DFT results

4H-SiC in P63mc, Ga on Si's site next to Si on C's site, 4H polytype, charge 0, Cs symmetry, local vibrational mode: the 2nd highest of 2, in a phonon gap by HSE06 at r²SCAN's lattice (remark: its lab check passed, but had no case like this) => harmonic wavenumber 663 cm-1
uncovered (110) face of molybdenum, band of the scissor of CH2 bonded to C and three Mo (one mode per cell) at the reacting site before the step Et* → CH2=CH2* + H* (earlier: Et is adsorbed alone), 1.1 nm² cell by PBEsol (remark: such values missed their lab check in r2SCAN+rVV10) => harmonic wavenumber 1253 cm-1
Si(111) with each topmost Si atom capped by a single OH group, band of the Si-O stretch of O bonded to Mo and Si (mixed with the Mo-O stretch of O bonded to Mo and Si; motion of the slab's own bonds; one mode per cell) at the reacting site after the step O-H* + MoO2Cl2 → O-MoO2Cl* + HCl, 1.2 nm² cell by r²SCAN+rVV10 (remark: an idealized termination; the product may have lower forms) => harmonic wavenumber 506 cm-1, harmonic wavenumber with D in place of H 505 cm-1
α-cristobalite SiO₂(101) surface with 4.9 single silanol groups per nm², band of the O-H stretch of OH bonded to Si (one mode per cell) at the reacting site after the step O-HfBr3* + NH3 → O-HfBr2(NH2)* + HBr (earlier: HfBr4 binds at O-H and loses Br as HBr), 1.6 nm² cell by r²SCAN+rVV10 (remark: such values missed their lab check in r2SCAN+rVV10; the product may have lower forms) => harmonic wavenumber 3828 cm-1, anharmonic wavenumber (Morse estimate) 3642 cm-1, harmonic wavenumber with D in place of H 2787 cm-1
β-Si₃N₄(0001) with NH₂ and NH coverages of 6.0 and 6.0 nm⁻², band of the symmetric N-H stretch of hydrogen-bonded NH2 bonded to Si (one mode per cell) at the reacting site after the step Ru(dmbd)(CO)3 → Ru(dmbd)(CO)2* + CO (dmbd = 2,3-dimethylbutadiene), 1.5 nm² cell by PBEsol (remark: such values missed their lab check in r2SCAN+rVV10; the product may have lower forms) => harmonic wavenumber 3386 cm-1
c-diindium trioxide, F at an interstitial site (Fᵢ), charge -1, C3 symmetry, local vibrational mode: the highest of 2, mostly of atoms other than the defect's F, 2-fold degenerate by HSE06 at r²SCAN's lattice (remark: its lab check passed, but had no case like this; may lie within the host's longitudinal optical band) => harmonic wavenumber (80-site cell, one k-point) 671 cm-1
hydroxylated (1̄11)-oriented monoclinic HfO₂ surface with 2.3 × 10¹⁴ terminal and 2.3 × 10¹⁴ bridging OH per cm², band of the bend of OH bonded to two Hf (the 3rd highest in wavenumber of 3 such; one mode per cell) at the reacting site after the step O-H* + HfBr4 → O-HfBr3* + HBr, 1.3 nm² cell by PBEsol (remark: such values missed their lab check in r2SCAN+rVV10; the product may have lower forms) => harmonic wavenumber 738 cm-1
2H-tungsten(IV) sulfide in P6₃/mmc, No. 194, C-C pair (CS–CS), 2H polytype, at the measured lattice, charge -2, D3h symmetry, local vibrational mode: the 2nd highest of 5, shared by the defect's C and C, 2-fold degenerate by RPBE => harmonic wavenumber 709 cm-1
bare Rh(111), band of the antisymmetric deformation of CH3 bonded to Al (mixed with the antisymmetric deformation of CH3 bonded to Al and Rh; 3 modes per cell) at the reacting site after the step AlMe3 → AlMe2* + Me*, 1.0 nm² cell by r²SCAN+rVV10 (remark: such values missed their lab check in r2SCAN+rVV10; the product may have lower forms) => harmonic wavenumber (intensity-weighted mean) 1430 cm-1, harmonic wavenumber with D in place of H 1033 cm-1
amorphous InGaZnO₄ surface with 6.9 OH groups per nm², band of the twist of CH2 bonded to C and N (mixed with the rock of CH3 bonded to C; the lower in wavenumber of 2 such; one mode per cell) at the reacting site before the step O-H* + O-SiH2(NEt2)* → (O)2SiH2* + HNEt2 (earlier: SiH2(NEt2)2 binds at O-H and loses NEt2 as HNEt2), 1.2 nm² cell by r²SCAN+rVV10 (remark: such values missed their lab check in r2SCAN+rVV10; one small patch, and a learned potential made the glass) => harmonic wavenumber 1318 cm-1
2H-moly disulfide in P6₃/mmc, No. 194, F-C pair (FS–CS), 2H polytype, at the measured lattice, charge 0, C3v symmetry, local vibrational mode: the highest of 2 by RPBE => harmonic wavenumber 626 cm-1
wurtzite zinc monoxide, N-N pair (NO–NO), charge -1, Cs symmetry, local vibrational mode: the 2nd highest of 3, shared by the defect's N and N by PBEsol at r²SCAN's lattice (remark: its lab check passed, but had no case like this; may lie within the host's longitudinal optical band) => harmonic wavenumber 593 cm-1
bare (110) facet of GaAs, gain peak (mostly the antisymmetric C-H stretch of CH3 bonded to N) in the infrared difference spectrum (after less before, reacting groups only, field normal to the surface, 20 cm-1 line width) of the step SiMe3(NMe2) → SiMe3* + NMe2*, 1.4 nm² cell by r²SCAN+rVV10 (remark: the product may have lower forms) => harmonic wavenumber 2948 cm-1
uncovered (111) face of iridium, band of the Ir-H stretch of IrH bonded to 9 Ir (one mode per cell) at the reacting site after the step Pt(MeCp)Me3 → C9H15Pt* + H* (Pt(MeCp)Me3 dissociates at a C-H bond of the ring's methyl), 1.0 nm² cell by PBEsol (remark: such values missed their lab check in r2SCAN+rVV10; the product may have lower forms) => harmonic wavenumber 2162 cm-1
α-gallium mononitride, Li-B pair (LiGa–BGa), charge -2, C1 symmetry, local vibrational mode: the highest of 8 found about its light atoms, mainly a stretch of N-B by PBEsol at r²SCAN's lattice (remark: further local modes may be missing) => harmonic wavenumber 850 cm-1
uncovered (0001) face of ruthenium, band of the W-F stretch of F bonded to W (one mode per cell) at the reacting site after the step WF4* → WF3* + F* (earlier: WF6 dissociates at its bond to F, then the fragment gives F to the face), 1.0 nm² cell by PBEsol (remark: such values missed their lab check in r2SCAN+rVV10; the product may have lower forms) => harmonic wavenumber 637 cm-1
hafnium zirconate (HfZrO₄) in Pc, No. 7, Si-Si pair (SiHf–SiHf), polar orthorhombic phase, Hf and Zr in alternate (001) planes, charge 0, C1 symmetry, local vibrational mode: the highest of 3 found about its light atoms, mostly of atoms other than the defect's Si and Si by PBEsol at r²SCAN's lattice (remark: its lab check passed, but had no case like this; may lie within the host's longitudinal optical band) => harmonic wavenumber (96-site cell, one k-point) 808 cm-1
wurtzite aluminium nitride in P6₃mc, No. 186, N-B pair (Nᵢ–B_Al), charge +3, Cs symmetry, local vibrational mode: the 2nd highest of 5 by r2SCAN (remark: the structure may be metastable in r2SCAN) => harmonic wavenumber 1193 cm-1, harmonic wavenumber (¹⁰B in place of ¹¹B at the defect's B) 1232 cm-1
rutile GeO2 in P42/mnm, F on O's site next to Si on Ge's site, charge +1, C2v symmetry, local vibrational mode: the highest of 2, mostly of atoms other than the defect's Si and F by PBEsol at r²SCAN's lattice (remark: its lab check passed, but had no case like this; may lie within the host's longitudinal optical band) => harmonic wavenumber 871 cm-1
sapphire (aluminum(III) oxide), Cu-C pair (Cuᵢ–C_O), charge 0, C1 symmetry, local vibrational mode: the highest of 2 by PBEsol at r²SCAN's lattice (remark: its lab check passed, but had no case like this) => harmonic wavenumber 949 cm-1
H-terminated Ge(100)-(2×1) (one H per dimer atom), band of the skeletal bend at N bonded to two C and Ge (mixed with the skeletal bend at Ge bonded to three Ge and N; the higher in wavenumber of 2 such; one mode per cell) at the reacting site after the step Ge-H* + Hf(NEtMe)4 → Ge-NEtMe* + HfH(NEtMe)3, 1.3 nm² cell by PBEsol (remark: the product may have lower forms) => harmonic wavenumber 349 cm-1